formula  case  theory  remark  result
reaction CH3CHC(a) → CH2CHC(a) + H(a) on Al-terminated γ-TiAl(110)  -  harmonic transition-state theory on RPBE//rev-vdW-DF2  -  log10 of the forward rate constant in s⁻¹ at 200 °C 1.1; log10 of the forward rate constant in s⁻¹ at 300 °C 3.2; log10 of the forward rate constant in s⁻¹ at 400 °C 4.6; lg(k_rev/s⁻¹) at 300 °C, site-normalised, unit coverages 3.4
fragmentation of adsorbed Al(CH3)3Cl into Al(CH3)2Cl and CH3 adspecies on Al-terminated Al3Ta(110)  -  harmonic transition-state theory on optB88-vdW//rev-vdW-DF2  the same calculation in rev-vdW-DF2 missed its lab check on barriers; an earlier saddle may be higher  log10 of the forward rate constant in s⁻¹ at 200 °C 9.1; log10 of the forward rate constant in s⁻¹ at 300 °C 9.8; log10 of the forward rate constant in s⁻¹ at 400 °C 10.2; lg(k_rev/s⁻¹) at 300 °C, site-normalised, unit coverages 5.8
CH3NH2(ads) → CH3NH(ads) + H(ads) on the W(110) surface  -  harmonic transition-state theory on rev-vdW-DF2  this method missed its lab check on barriers  log10 of the forward rate constant in s⁻¹ at 200 °C 5.6; log10 of the forward rate constant in s⁻¹ at 300 °C 6.8; log10 of the forward rate constant in s⁻¹ at 400 °C 7.7; lg(k_rev/s⁻¹) at 300 °C, site-normalised, unit coverages -1.3; log10 γ at 300 °C, γ = reaction probability per gas-surface collision 0.0
SiClCH2CHCH2* → CH2CHCH2* + SiCl* on Co/Si-terminated CoSi(100)  -  harmonic transition-state theory on rev-vdW-DF2  this method missed its lab check on barriers  log10 of the forward rate constant in s⁻¹ at 200 °C 3.1; log10 of the forward rate constant in s⁻¹ at 300 °C 4.9; log10 of the forward rate constant in s⁻¹ at 400 °C 6.1; lg(k_rev/s⁻¹) at 300 °C, site-normalised, unit coverages 6.9
the reaction cyclo[CH(O)CHCHCHCH]* → (Cp)* + O* on Mo(110)  -  harmonic transition-state theory on rev-vdW-DF2  this method missed its lab check on barriers  log10 of the forward rate constant in s⁻¹ at 200 °C 11.2; log10 of the forward rate constant in s⁻¹ at 300 °C 11.6; log10 of the forward rate constant in s⁻¹ at 400 °C 11.9; lg(k_rev/s⁻¹) at 300 °C, site-normalised, unit coverages -3.6
Ni(CO)3* → Ni(CO)2* + CO* on the Ni/Si-terminated NiSi(010) surface (b < a < c)  -  harmonic transition-state theory on r²SCAN+rVV10//rev-vdW-DF2  the same calculation in rev-vdW-DF2 missed its lab check on barriers  log10 of the forward rate constant in s⁻¹ at 200 °C 11.4; log10 of the forward rate constant in s⁻¹ at 300 °C 11.7; log10 of the forward rate constant in s⁻¹ at 400 °C 11.9; lg(k_rev/s⁻¹) at 300 °C, site-normalised, unit coverages 8.3
hydrogen-transfer step HCOOH* + Me-amd* → HCOO* + HMe-amd* over Cu(111)  HMe-amd: N,N'-dimethylacetamidine, Me-amd: N,N'-dimethylacetamidinate  harmonic transition-state theory on r²SCAN+rVV10//rev-vdW-DF2  the same calculation in rev-vdW-DF2 missed its lab check on barriers  log₁₀(k_1/s⁻¹), forward step, per site with θ = 1 for each adsorbed reactant, T = 200 °C 12.4; log₁₀(k_1/s⁻¹), forward step, per site with θ = 1 for each adsorbed reactant, T = 300 °C 12.2; log₁₀(k_1/s⁻¹), forward step, per site with θ = 1 for each adsorbed reactant, T = 400 °C 12.1; lg(k_rev/s⁻¹) at 300 °C, site-normalised, unit coverages 9.1
H-elimination step cyclo[C(CHCH3)CHCH(O)CHCH]* → cyclo[C(CCH3)CHCH(O)CHCH]* + H* on an Ru(10-11) slab  -  harmonic transition-state theory on RPBE//rev-vdW-DF2  -  log10 of the forward rate constant in s⁻¹ at 200 °C 9.4; log10 of the forward rate constant in s⁻¹ at 300 °C 10.0; log10 of the forward rate constant in s⁻¹ at 400 °C 10.5; lg(k_rev/s⁻¹) at 300 °C, site-normalised, unit coverages 7.0
dissociation step *CH2CH → *CH2 + *CH on the (111) facet of Rh  -  harmonic transition-state theory on RPBE//rev-vdW-DF2  -  log10 of the forward rate constant in s⁻¹ at 200 °C 3.5; log10 of the forward rate constant in s⁻¹ at 300 °C 5.2; log10 of the forward rate constant in s⁻¹ at 400 °C 6.4; lg(k_rev/s⁻¹) at 300 °C, site-normalised, unit coverages 2.7
decomposition of adsorbed Al(acac)(CH3)2 to adsorbed Al(CH3)2 and an adsorbed acetylacetonate ligand on the Al/Sc-terminated (111) surface of Al3Sc  acac: acetylacetonate  harmonic transition-state theory on r²SCAN+rVV10//rev-vdW-DF2  the same calculation in rev-vdW-DF2 missed its lab check on barriers; an earlier saddle may be higher  log10 of the forward rate constant in s⁻¹ at 200 °C 9.3; log10 of the forward rate constant in s⁻¹ at 300 °C 10.0; log10 of the forward rate constant in s⁻¹ at 400 °C 10.4; lg(k_rev/s⁻¹) at 300 °C, site-normalised, unit coverages 9.1; log10 γ at 300 °C, γ = reaction probability per gas-surface collision 0.0
the reaction CH2NCH* → CHNCH* + H* on Al/Ir-terminated IrAl(110)  -  harmonic transition-state theory on optB88-vdW//rev-vdW-DF2  the same calculation in rev-vdW-DF2 missed its lab check on barriers  log10 of the forward rate constant in s⁻¹ at 200 °C 7.7; log10 of the forward rate constant in s⁻¹ at 300 °C 8.7; log10 of the forward rate constant in s⁻¹ at 400 °C 9.4; lg(k_rev/s⁻¹) at 300 °C, site-normalised, unit coverages 4.6
the reaction CH3CH2CH* → CH3CH2C* + H* on N-terminated ε-TaN(10-11)  -  harmonic transition-state theory on optB88-vdW//rev-vdW-DF2  the same calculation in rev-vdW-DF2 missed its lab check on barriers  log10 of the forward rate constant in s⁻¹ at 200 °C 9.7; log10 of the forward rate constant in s⁻¹ at 300 °C 10.2; log10 of the forward rate constant in s⁻¹ at 400 °C 10.6; lg(k_rev/s⁻¹) at 300 °C, site-normalised, unit coverages 3.2
dissociation of adsorbed Mo(NH3)Cl2 into adsorbed Mo(NH3)Cl and Cl on Mo/N-terminated β-Mo2N(001)  -  harmonic transition-state theory on r²SCAN+rVV10//rev-vdW-DF2  the same calculation in rev-vdW-DF2 missed its lab check on barriers  log10 of the forward rate constant in s⁻¹ at 200 °C 8.8; log10 of the forward rate constant in s⁻¹ at 300 °C 9.5; log10 of the forward rate constant in s⁻¹ at 400 °C 10.1; lg(k_rev/s⁻¹) at 300 °C, site-normalised, unit coverages 12.2
reaction C2H5* + O* → C2H4* + OH* on the Co(0001) surface  -  harmonic transition-state theory on optB88-vdW//rev-vdW-DF2  the same calculation in rev-vdW-DF2 missed its lab check on barriers  log₁₀(k_1/s⁻¹), forward step, per site with θ = 1 for each adsorbed reactant, T = 200 °C 3.7; log₁₀(k_1/s⁻¹), forward step, per site with θ = 1 for each adsorbed reactant, T = 300 °C 5.3; log₁₀(k_1/s⁻¹), forward step, per site with θ = 1 for each adsorbed reactant, T = 400 °C 6.5; lg(k_rev/s⁻¹) at 300 °C, site-normalised, unit coverages 5.0
the reaction AlH2(acac)* → AlH2* + acac* on Al-terminated θ-CuAl2(001)  acac: acetylacetonate  harmonic transition-state theory on r²SCAN+rVV10//rev-vdW-DF2  the same calculation in rev-vdW-DF2 missed its lab check on barriers; the surface itself rearranges; DFT didn't follow the whole path  log10 of the forward rate constant in s⁻¹ at 200 °C 1.9; log10 of the forward rate constant in s⁻¹ at 300 °C 3.9; log10 of the forward rate constant in s⁻¹ at 400 °C 5.3; lg(k_rev/s⁻¹) at 300 °C, site-normalised, unit coverages 6.1
splitting of chemisorbed MoBr2 into adsorbed MoBr and a bromine adatom on Si-terminated Mo3Si(110)  -  harmonic transition-state theory on rev-vdW-DF2  this method missed its lab check on barriers  log10 of the forward rate constant in s⁻¹ at 200 °C 8.6; log10 of the forward rate constant in s⁻¹ at 300 °C 9.3; log10 of the forward rate constant in s⁻¹ at 400 °C 9.9; lg(k_rev/s⁻¹) at 300 °C, site-normalised, unit coverages 11.5
the reaction Al(N(CH3)2)2F* → Al(N(CH3)2)2* + F* on Al-terminated Al3Ti(110)  -  harmonic transition-state theory on r²SCAN+rVV10//rev-vdW-DF2  the same calculation in rev-vdW-DF2 missed its lab check on barriers  log10 of the forward rate constant in s⁻¹ at 200 °C 5.9; log10 of the forward rate constant in s⁻¹ at 300 °C 7.2; log10 of the forward rate constant in s⁻¹ at 400 °C 8.1; lg(k_rev/s⁻¹) at 300 °C, site-normalised, unit coverages 11.1; log10 γ at 300 °C, γ = reaction probability per gas-surface collision 0.0
splitting of chemisorbed CH3NC(CH2)NCH3 into adsorbed CH3NC(CH2)NCH2 and a hydrogen adatom on Si-terminated NiSi2(111)  -  harmonic transition-state theory on optB88-vdW//rev-vdW-DF2  the same calculation in rev-vdW-DF2 missed its lab check on barriers; the barrier may be too low, as DFT didn't follow the whole path  log10 of the forward rate constant in s⁻¹ at 200 °C 2.5; log10 of the forward rate constant in s⁻¹ at 300 °C 4.4; log10 of the forward rate constant in s⁻¹ at 400 °C 5.7; lg(k_rev/s⁻¹) at 300 °C, site-normalised, unit coverages 6.6
reaction MoCl2* + H* → MoCl* + HCl* on Mo/Si-terminated tetragonal MoSi2(110)  -  harmonic transition-state theory on rev-vdW-DF2  this method missed its lab check on barriers  log₁₀(k_1/s⁻¹), forward step, per site with θ = 1 for each adsorbed reactant, T = 200 °C -5.6; log₁₀(k_1/s⁻¹), forward step, per site with θ = 1 for each adsorbed reactant, T = 300 °C -2.2; log₁₀(k_1/s⁻¹), forward step, per site with θ = 1 for each adsorbed reactant, T = 400 °C 0.1; lg(k_rev/s⁻¹) at 300 °C, site-normalised, unit coverages 12.8
reaction Ti(NH3)CpCl2* → Ti(HCl)(NH2)CpCl* on N/Ti-terminated TiN(100)  -  harmonic transition-state theory on RPBE//rev-vdW-DF2  only an estimate, as no saddle converged  log10 of the forward rate constant in s⁻¹ at 200 °C -11.4; log10 of the forward rate constant in s⁻¹ at 300 °C -6.9; log10 of the forward rate constant in s⁻¹ at 400 °C -3.8
the reaction SiCl3N(CH3)2* → N(CH3)2* + SiCl3* on Ni-terminated δ-Ni2Si(100) (axes b < a < c)  -  harmonic transition-state theory on r²SCAN+rVV10//rev-vdW-DF2  the same calculation in rev-vdW-DF2 missed its lab check on barriers; DFT didn't follow the whole path  log10 of the forward rate constant in s⁻¹ at 200 °C 2.9; log10 of the forward rate constant in s⁻¹ at 300 °C 4.6; log10 of the forward rate constant in s⁻¹ at 400 °C 5.8; lg(k_rev/s⁻¹) at 300 °C, site-normalised, unit coverages 0.2; log10 γ at 300 °C, γ = reaction probability per gas-surface collision -0.2
SiF2N(CH3)2* dissociation into SiFN(CH3)2* and F* on the Si-terminated C49-TiSi2(021) surface (a < c < b)  -  harmonic transition-state theory on rev-vdW-DF2  this method missed its lab check on barriers  log10 of the forward rate constant in s⁻¹ at 200 °C 7.5; log10 of the forward rate constant in s⁻¹ at 300 °C 8.5; log10 of the forward rate constant in s⁻¹ at 400 °C 9.1; lg(k_rev/s⁻¹) at 300 °C, site-normalised, unit coverages 8.8
the reaction Rh(C2H4)Cl2* → RhCl2* + C2H4* on Al/Rh-terminated RhAl(110)  -  harmonic transition-state theory on RPBE//rev-vdW-DF2  DFT didn't follow the whole path  log10 of the forward rate constant in s⁻¹ at 200 °C 6.3; log10 of the forward rate constant in s⁻¹ at 300 °C 7.6; log10 of the forward rate constant in s⁻¹ at 400 °C 8.5; lg(k_rev/s⁻¹) at 300 °C, site-normalised, unit coverages 4.1
cyclo[C(CH2CH3)(SiCl3)CHCHCHCH]* → cyclo[C(CH2CH3)(SiCl2)CHCHCHCH]* + Cl* on Ru/Si-terminated CsCl-type RuSi(110)  -  harmonic transition-state theory on optB88-vdW//rev-vdW-DF2  the same calculation in rev-vdW-DF2 missed its lab check on barriers  log10 of the forward rate constant in s⁻¹ at 200 °C 4.4; log10 of the forward rate constant in s⁻¹ at 300 °C 5.7; log10 of the forward rate constant in s⁻¹ at 400 °C 6.6; lg(k_rev/s⁻¹) at 300 °C, site-normalised, unit coverages -3.0; log10 γ at 300 °C, γ = reaction probability per gas-surface collision -5.9